monoclinic Am₅LaN₆ [C2/m] was studied in DFT-r2SCAN, where its magnetisation equals 1.81 T and its spin polarisation at Fermi level equals 100 %.

Within DFT-r2SCAN, orthorhombic PuMn₂S₄ [Cmcm] is found to have a states at Fermi level with spin-orbit coupling of 0.52 per eV per atom.

Within DFT-r2SCAN, tetragonal NiFeYP₂ [I4̄m2] is found to have a field gradient Vzz (Y) of -2.31 ×10²¹ V/m², a field gradient's asymmetry (Y) of 0.00, a field gradient Vzz (Fe) of 0.45 ×10²¹ V/m², a field gradient's asymmetry (Fe) of 0.00, a field gradient Vzz (Ni) of -0.67 ×10²¹ V/m² and a field gradient's asymmetry (Ni) of 0.00.

Within DFT-r2SCAN, tetragonal RhNi₄Ca₂Ge₃ [P4̄m2] is found to have a resistivity times mean free path along worst axis of 28.5 ×10⁻¹⁶ Ω m² and a spin polarisation of current of 17 %.

monoclinic Sn₅Ga₂Au₄ [C2/m] was studied in DFT-r2SCAN, where its field gradient Vzz (Ga) equals -2.96 ×10²¹ V/m², its field gradient's asymmetry (Ga) equals 0.65, its quadrupole coupling size (Ga) equals 12.3 MHz and its highest NQR line (Ga) equals 6.55 MHz.

Within DFT-r2SCAN, cubic AgPd₂Te [Fm3̄m] is found to have a formation energy of -0.2 eV/atom.

Within r2SCAN shifted to the HSE06 gap, monoclinic TiInCoSe₃ [P2₁/m] is found to have a refractive index at 589 nm (at 40° from c) of 3.69, a refractive index at 589 nm (at 22° from a) of 3.86 and a refractive index at 589 nm (at 17° from b) of 3.99.

VF3 [P21/c] was studied in r2SCAN+U, where its hole mass (along b) equals 4.7 m_e and its hole mass (along c) equals 5.4 m_e.

Within DFT-r2SCAN, orthorhombic AlPt₂Ba [Pmmn] is found to have a states at Fermi level with spin-orbit coupling of 0.35 per eV per atom.

monoclinic Sn₆P₂Se₃S [C2/m] was studied in DFT-HSE06, where its calculated band gap equals 0.0 eV.

Within r2SCAN+U, epsilon-diiron trioxide is found to have an elastic constant (C11) of 305 GPa, an elastic constant (C12) of 141 GPa, an elastic constant (C13) of 140 GPa, an elastic constant (C22) of 257 GPa, an elastic constant (C23) of 143 GPa and an elastic constant (C33) of 264 GPa.

Within r2SCAN+rVV10, trigonal Np₂Cs₂SeS₃ [P3m1] is found to have a formation energy of -1.9 eV/atom.